formula & case & method & remark & quadrupole coupling constant C_Q of ¹¹⁵In [MHz] \\
\hline
low-density amorphous InGaZnO₄ (4.75 g/cm³) & In atom (bonded to 6 O at 2.05 to 2.33 Å), pristine structure from quench run 1 & HSE06 on r2SCAN geometries & such values missed their lab check, which had only other elements; a learned potential made the glass & -250 \\